Calculations on LiMgGaO3 [Imm2] with DFT (r2SCAN) yield a formation energy per atom of -2.5 eV atom⁻¹.